DFT results

GGA-PBEsol predicts that MgZnSe2 (Cm) has a computed VBM–CBM gap of 1.8 eV.
HSE06@PBE gives monoclinic hafnium(IV) oxide (biaxially strained by +1% in the (001) plane) a computed VBM–CBM gap of 5.8 eV. In experiments on unstrained HfO2 (monoclinic, P21/c), the band gap is 5.8 eV.
GW (G₀W₀@PBE) gives ScInAlN3 (I4mm) a computed VBM–CBM gap of 1.9 eV.
LDA predicts that W2N (I41/amd) has a computed VBM–CBM gap of 0.0 eV.